DFT results

With optB88-vdW, we obtain for the (010) facet of ZrNbZn$_2$ intermetallic (Amm2, no. 38) (9.5 Å slab) a DOS near E$_F$ (about ±0.2 eV) of 1.051 states/eV per atom.
Calculations on the (11$\bar{2}$0) facet of tantalum tungsten nitride (TaWN$_2$) (P$\bar{6}$m2, no. 187) (7.2 Å slab) with DFT-PBEsol yield a work function φ of 4.6 eV.
Calculations on the (11$\bar{2}$0) facet of CuPt-ordered InP$_{0.5}$As$_{0.5}$ (R3m, no. 160) (6.3 Å slab) with DFT-PBE yield a calculated direct band gap of 0.905 eV.
Calculations on a (100) film of Ga2Al2P3Cl3 (about 10 Å thick (on the ordered crystal's own axes), with N for the outermost P) with DFT (LDA) yield an ionization potential of 6.6 eV.
With DFT-PBEsol, we obtain for the (010) facet of ordered Hf$_{0.5}$Ti$_{0.5}$O$_2$ (P2$_1$2$_1$2, no. 18) (7.6 Å slab) an ionization potential of 6.5 eV.
With DFT-PBE, we obtain for V$_{\mathrm{Mo}}^{0}$ (next to 4 Co and 4 Mo) in Mo$_2$CoAl intermetallic (F$\bar{4}$3m, no. 216) (32-atom host supercell) a DOS near E$_F$ (about ±0.4 eV) of 0.996 states/eV per atom.
Calculations on zirconium tantalum niobium nitride (Zr$_2$TaNbN$_4$) (Pmm2, no. 25) with WC yield a DOS near E$_F$ (about ±0.4 eV) of 0.347 states/eV per atom.
Calculations on Mo$_{\mathrm{W}}$ in NbWS$_2$Se$_2$ (P3m1, no. 156) (1 out of 4) with rSCAN yield a DOS near E$_F$ (about ±0.4 eV) of 0.371 states/eV per atom.